Calculated properties

## zinc tantalate (space group Imm2, No. 44)
GGA-PBEsol results
calculated largest E$_{g}$ near the Fermi energy: 2.939 eV
calculated HOMO-LUMO gap: 2.939 eV
lab value: ZnTa2O6 (Pbcn): band gap = 4.36 eV

## V5Se4 (space group I4/m), Co substituting for V (12-fold site), 1 in 15
HSE results
DOS within ~0.4 eV of E$_{F}$: 0.448 states/eV per atom

## TiCoSi (space group Pnma, No. 62)
LDA results
DOS within ~0.4 eV of E$_{F}$: 0.767 states/eV per atom

## Co$_{4}$Zn(110) surface (space group I4/m, No. 87), 3.9 Å film
WC results
calculated bandgap: 0.00 eV